A surface Al atom (bonded to 3 N, and to Ru of the adsorbate; 0.3 Å above the adsorbate-free surface's top heavy atom) beside intact adsorbed Ru(EtCp)2 on pristine AlN (10-10) facet (coverage 0.59 per nm²) was studied in r2SCAN on r2SCAN+rVV10 geometries (remark: partly dissociated, with a bond stretched by over 18%), where its Bader charge of Al (ground state) equals 2.24 e and its Bader charge of Al (with the core hole, counting its charge) equals 1.91 e. A surface Al atom (bonded to 5 O, and to Cl of the adsorbate; 0.3 Å below the adsorbate-free surface's top heavy atom) beside intact adsorbed HfCl4 on bare, unpassivated (1-102) surface of the α polymorph of Al2O3 (coverage 0.82 per nm²) was studied in r2SCAN on r2SCAN+rVV10 geometries, where its Bader charge of Al (ground state) equals 2.50 e and its Bader charge of Al (with the core hole, counting its charge) equals 2.90 e. Within DFT-r2SCAN, (111) cleavage through a layer of substitutional Al on Cu sites in cubic Cu [Fm-3m] (2.01 Al per nm² or 1 per 9 primitive cells of the plane, neutral cell, cut between atomic planes 2.06 Å apart, with Al in the crystal before cleaving) is found to have a Bader charge of Al of 1.70 e, a shortest Al-Cu distance of 2.535 Å and an expansion normal to the sheet of 0.04 Å. Within DFT-r2SCAN, a fluorine–aluminum defect pair (FO–AlGe) in α-quartz GeO2 [P3_121] (charge 0, atom: Al with 3 O at 1.70 to 1.72 Å and 1 F at 1.87 Å, part of the defect) is found to have a Bader charge of Al (ground state) of 2.50 e.